Calculated properties

At the HSE06 level, a Ga dangling bond (backed by three N) after H addition, near the interface of SiO2 on the polar faces of GaN (0.6 Å into the GaN from interface 1, the Ga face, (0001), of GaN against SiO2) (remark: one site in one model; a lower structure may be missing; a form with H as a separate proton is probably lower; not checked against measurements) shows an E_b,H (positive if bound) w.r.t. interstitial H 4.8 Å into GaN at E_F = E_V(GaN) of -2.60 eV.